First-principles data

Q: What does an optimally tuned hybrid (PBE-based, with a spin-orbit correction) give for Zr3TiO8 (I-42m)?
A: The calculated E_g,dir − E_g,fund (OT hybrid functional) is 0.07 eV.

Task: estimate the r2SCAN result for Zr3YN4 (R-3m).
Answer: G 154 GPa and Young's modulus E 381 GPa

Task: estimate the r2SCAN+rVV10 result for Ca3Si2P4 (P21/c).
Answer: density 2.56 g/cm³, E_hull (compound itself excluded from the hull) -69 meV atom⁻¹ and cohesive energy E_c 4.43 eV/atom

Q: What does r2SCAN+rVV10 give for Lu2TeS2 (Immm)?
A: The lattice thermal conductivity along the a axis at 300 K from the Boltzmann transport equation with r2SCAN is 5.40 W/(m·K), the κ_L along b at 300 K (r2SCAN, phonon BTE) is 5.33 W/(m·K), the κ_ph ∥ c (300 K, BTE, r2SCAN) is 3.37 W/(m·K), the r2SCAN BTE mean free path Λ_50 at 50% thermal conductivity accumulation at 300 K is 23.1 nm, the κ_L (avg., isotopically pure, 300 K, r2SCAN-BTE) is 4.74 W/(m·K) and the proportion of heat-carrying phonon scattering due to four-phonon interactions in an r2SCAN BTE calculation at 300 K is 23.7 %.

Task: estimate the r2SCAN+rVV10 result for HfAs2(1 0 1) (Pnma).
Answer: work function φ 4.2 eV

Task: estimate the r2SCAN+U, with HSE06's ε∞ result for wolframite-type WMnO4.
Answer: top of the phonon spectrum at Γ with the LO–TO correction applied 887 cm⁻¹

Q: What does r2SCAN+rVV10 give for SnCd2GeAs4 (I-4)?
A: The density is 5.62 g/cm³, the E_hull (compound itself excluded from the hull) is 3 meV atom⁻¹ and the cohesive energy E_c is 2.96 eV/atom.

Q: What does r2SCAN give for FeRh3Al4 (P4/mmm) (remark: the magnetic order is undecided)?
A: The net spin moment is 0.1 Bohr magnetons per atom.

Q: What does Boltzmann equation in r2SCAN give for ilmenite-type ZnGeO3 (R-3)?
A: The fraction of the phonon thermal conductivity carried by interband tunneling at 300 K (r2SCAN BTE) is 3.87 %, the anisotropy factor κ_lat(max)/κ_lat(min) at T = 300 K from the BTE with the r2SCAN meta-GGA is 1.49, the minimum over directions of the r2SCAN lattice thermal conductivity (LTC) at 300 K is 7.20 W/(m·K), the mean relative phonon linewidth at 300 K (BTE, r2SCAN) is 1.80 % and the lattice thermal conductivity (κ_xx + κ_yy + κ_zz)/3 at 300 K (r2SCAN, BTE) is 9.49 W/(m·K).

Q: What does r2SCAN+rVV10, harmonic give for ZnLa4Te3 (Pm-3m) (element: Zn)?
A: The min. optical phonon freq. at Γ (DFT-r2SCAN, neg. if imag.) is 43 cm⁻¹, the highest Γ-point phonon frequency without LO-TO splitting (r2SCAN) is 156 cm⁻¹, the r2SCAN minimum phonon frequency ω_min over cell-doubling modes (< 0 if imaginary) is 34 cm⁻¹, the r2SCAN most negative phonon frequency (0 if no imaginary modes) is 0 cm⁻¹, the upper limit of the r2SCAN phonon spectrum is 156 cm⁻¹ and the mean vibrational frequency from the r²SCAN functional is 102 cm⁻¹.

Task: estimate the r2SCANh result for AgErBaS3 (C2/m).
Answer: formation energy from the elements -1.9 eV/atom

Task: estimate the r2SCAN+rVV10 result for Rb3TlO3 (P21/c).
Answer: bulk modulus B 36 GPa